First-principles data

[HSE06+rVV10 on r²SCAN+rVV10 geometries] isolated Mn atom on unsupported graphene with a 21.8° tilt GB made up of five- and seven-membered rings (remark: not checked against measurements; assumes that the spin changes freely): out-of-plane migration barrier through the layer from the landing site = 5.94 eV
[r²SCAN+rVV10] lone Rh adatom on a suspended 1T-PtSe2 sheet, one layer thick, with a single Pt vacancy (remark: not checked against measurements; may not be converged; a trap on the path costs more to leave; from below, a trap on the path costs more to leave; leaving the opening costs more): top-to-bottom penetration barrier (E_b) from the as-landed adsorbed state = 0.03 eV, permeation barrier through the sheet from the lower side, relative to the adsorption site where the atom lands = 3.16 eV
[r²SCAN+rVV10] single Ni atom on freestanding pristine monolayer 1T-PtSe2 (remark: not checked against measurements; may not be converged): out-of-plane migration barrier through the layer from the landing site = 1.23 eV
[rev-vdW-DF2 on r²SCAN+rVV10 geometries] one W atom on free-standing pristine graphene, at 2% biaxial tension (remark: not checked against measurements; assumes that the spin changes freely): out-of-plane migration barrier through the layer from the landing site = 4.48 eV
[HSE06+rVV10 on r²SCAN+rVV10 geometries] one Au adatom on 2% biaxially tensile-strained free-standing monolayer 1H-MoS2 with two S vacancies, one on each face, as near as they can be (remark: not checked against measurements; the top is a crossing of two electronic states; leaving the opening costs more): out-of-plane migration barrier through the layer from the landing site = 1.84 eV
[RPBE on r²SCAN+rVV10 geometries] one Cu atom on free-standing graphene with a single C vacancy under 2% biaxial tensile strain (remark: not checked against measurements; assumes that the spin changes freely; leaving the opening costs more): out-of-plane migration barrier through the layer from the landing site = 1.22 eV
[r²SCAN+rVV10] isolated Mo atom on unsupported graphene with a divacancy whose rim has 4 C sites occupied by N (remark: not checked against measurements; leaving the opening costs more): out-of-plane migration barrier through the layer from the landing site = 0.34 eV